First-principles data

Formula	Space group	System	Method	Result
homogeneous gas reaction Ti(CH₃)Cl₃ + SiH₂ → Ti(SiH₂CH₃)Cl₃ (bond insertion)	-	-	ωB97X-D3(BJ)	interatomic distance of the former Ti–C bond in the product 3.60 Å; Mayer bond order of the broken Ti-C bond in the product 0.00; Ti-Si distance in the product (new bond) 2.51 Å; Mayer bond order between the newly bonded Ti and Si atoms in the product 0.95; Si-C distance in the product (new bond) 1.87 Å; Mayer bond order between the newly bonded Si and C atoms in the product 1.12
gaseous Ti(iBu)4	-	-	PBE0-D3(BJ)	d_Ti-C (central atom-ligand bond) 2.074 Å; intrinsic atomic orbital charge on the central Ti 1.38 e; q_Bader(Ti), central atom 1.92 e
gaseous Ti(CF3)(NMe2)3	-	-	PBE0-D3(BJ)	d_Ti-C (central atom-ligand bond) 2.190 Å; d_Ti-N (central atom-ligand bond) 1.874 Å; intrinsic atomic orbital charge on the central Ti 1.25 e; q_Bader(Ti), central atom 2.05 e
gaseous Ti(CH2tBu)(NMe2)3	-	-	PBE0-D3(BJ)	d_Ti-C (central atom-ligand bond) 2.123 Å; d_Ti-N (central atom-ligand bond) 1.888 Å; intrinsic atomic orbital charge on the central Ti 1.31 e; q_Bader(Ti), central atom 2.06 e
homogeneous gas reaction in which TiBr₄ and Zn(C₂H₅)₂ swap ligands to yield Ti(C₂H₅)Br₃ and Zn(C₂H₅)Br	-	-	ωB97X-D3(BJ)	r(Ti–C) for the bond formed in the first product 2.01 Å; Mayer's bond order for the new titanium-carbon bond in the first-listed product 1.17; Hirshfeld stockholder charge on the first product's titanium atom 0.36 e; length of the newly formed Zn–Br bond in the second product 2.24 Å; Mayer bond index for the Zn-Br bond formed in the second product 1.04; Hirshfeld partial charge q(Zn) in the second product 0.48 e
gaseous Ti(iBu)(NMe2)3	-	-	PBE0-D3(BJ)	d_Ti-C (central atom-ligand bond) 2.118 Å; d_Ti-N (central atom-ligand bond) 1.890 Å; intrinsic atomic orbital charge on the central Ti 1.31 e; q_Bader(Ti), central atom 2.06 e
product complex of the gas-phase silylation TiCpCl3 + SiH4 → Ti(SiH3)Cl3 + CpH	-	spin singlet	ωB97X-D3(BJ)	scissile Ti–C bond distance 2.84 Å; Ti-C MBO (bond broken on reaction) 0.28; scissile H–Si bond distance 5.79 Å; H-Si MBO (bond broken on reaction) 0.00; d(Ti–Si) for the bond formed by the reaction 2.50 Å; Ti-Si Mayer bond order (bond formed by the reaction) 0.97
Ru	P63/mmc	Ti-C pair (Ti on Ru's site and interstitial C), 96-site supercell	r2SCAN meta-GGA	Ti–C distance in the lowest-energy configuration found 2.07 Å
gaseous TiMe⁺	-	triplet, cation of: methyltitanium	ωB97X-D3(BJ)	Ti–C interatomic distance 2.059 Å
gaseous TiMe4	-	-	PBE0-D3(BJ)	d_Ti-C (central atom-ligand bond) 2.063 Å; intrinsic atomic orbital charge on the central Ti 1.45 e; q_Bader(Ti), central atom 1.96 e
the gas-phase ligand exchange Ti(CH3)2Cp2 + AlH3 → TiH(CH3)Cp2 + AlH2(CH3)	-	-	ωB97X-D3(BJ)	length of the reacting Ti–C bond in the first reactant 2.14 Å; BO_Mayer(Ti–C) of the reacting bond in reactant 1 1.11; net charge on the Ti atom in reactant 1 by Hirshfeld partitioning 0.34 e; R_Al–H (reacting bond in reactant 2) 1.59 Å; Mayer's bond order for the reacting aluminum-hydrogen bond in the second-listed reactant 0.95; Hirshfeld (stockholder) charge of aluminum in the second reactant 0.49 e
gaseous Ti(CF3)(OMe)3	-	name: trimethoxo(trifluoromethyl)titanium	ωB97X-D3(BJ)	centre-to-ligand Ti–C distance 2.150 Å; centre-to-ligand Ti–O distance 1.768 Å; C–Ti–O angle 103 deg; O–Ti–O angle 115 deg